Task: estimate the PET-MAD-S 1.6 (machine-learned potential) result for γ-Ge3N4 [Fd-3m].
Answer: atomic volume 9.9 Å³ per atom

Task: estimate the PET-OMat-S+D3(BJ) (machine-learned potential) result for ordered In₀.₇₅Ga₀.₂₅Te₀.₂₅Se₀.₇₅ [P3m1, No. 156].
Answer: G_Hill 16.06 GPa, Young's modulus (Voigt–Reuss–Hill average) 40.72 GPa, stiffness matrix element C11 64.79 GPa, stiffness matrix element C12 22.17 GPa, stiffness matrix element C13 13.95 GPa and stiffness matrix element C33 41.79 GPa

Q: What does MACE-MPA-0 (machine-learned potential) give for Ta₂V₃CN₄ [P3m1, No. 156]?
A: The heat of formation is -0.78 eV/atom.

Task: estimate the PBE result for an ultrathin sheet of Bi₂SeTe₂.
Answer: calculated smallest valence-to-conduction band gap at the same k-point 1.229 eV

Task: estimate the PET-OMat-S (machine-learned potential) result for Ni₃Pd [Fm-3m, No. 225].
Answer: stiffness matrix element C11 143.3 GPa, stiffness matrix element C12 203.5 GPa and stiffness matrix element C44 116.7 GPa

Task: estimate the PBEsol result for RuCu [P-6m2].
Answer: lowest ω_opt(Γ) (< 0 if imaginary) 127.0 cm^-1

Task: estimate the PET-OMat-S (machine-learned potential) result for Sc₃AlN [Pm-3m, No. 221].
Answer: atomic volume 17.3 Å³ per atom

Q: What does PBEsol give for delta′-niobium nitride [P6₃/mmc, No. 194]?
A: The mass per unit volume is 8.516 g/cm³, the average nearest-neighbour interatomic distance is 2.193 Å, the a-axis length is 2.958 Å, the lattice parameter c is 5.504 Å and the minimum nearest-neighbour distance for Nb is 2.193 Å.
Experimentally, NbN (P63/mmc) has a = 2.968, c = 5.535 Å (δ (NbN II), hexagonal, X-ray powder diffraction). Experimentally, NbN (fcc, Fm-3m) has a density of 8.4 g/cm³ (298 K).

Q: What does optB88-vdW give for Mo₂CoNiSi₂ [R-3m, No. 166] (-0.75% uniaxial strain along [11-20])?
A: The near-Fermi-level density of states (DOS, window half-width ≈ 0.2 eV) is 0.657 states/eV per atom.

Q: What does PBE give for SiGe7 [Pmm2]?
A: The atomic volume is 23.5 Å³ per atom.

Q: What does PET-OMat-S (machine-learned potential) give for ZrVSi₂ [Cmmm, No. 65]?
A: The lowest ω_opt(Γ) (< 0 if imaginary) is -41.64 cm^-1.

Q: What does Buckingham (force field) give for rutile titanium dioxide (+0.75% biaxial strain in the (001) plane)?
A: The strain energy is 1.585 meV/atom and the mean in-plane normal stress in the tension-positive convention is 3.310 GPa.